(111) surface of silicon with one H atop every top-layer Si atom, etch step (*Si)SiI3 + I(g) → *Si• + SiI4(g) (I• breaking the last Si-Si back bond; once the site has reacted with 2 HI), 1.15 nm² slab cell by HSE06-D3(BJ)//r2SCAN+rVV10 (remark: not checked against measurements; other bonds change too; the path was followed in a higher electronic state) => ΔE_des of the gaseous product 0.75 eV
amorphous SiO2 with an areal fluorine density of 4.1 atoms/nm², etch step (*O)SiF3 + COF2(g) → *OCOF + SiF4(g) (COF2 breaking the last Si-O back bond; once the site has reacted with 2 HF), scission of the 1.60 Å bond at the Si with starting bonds Si-F 1.56, 1.57, 1.57 Å and Si-O 1.60 Å, in-plane cell area 1.45 nm² by HSE06-D3(BJ)//r2SCAN+rVV10 with a ωB97M-V cluster correction (remark: not checked against measurements; a better way to the gas may need less; one patch of a glass that a learned potential made; one site of one small amorphous model; the surface is metastable, as it has a lower form) => desorption energy E_des of the volatile product 0.39 eV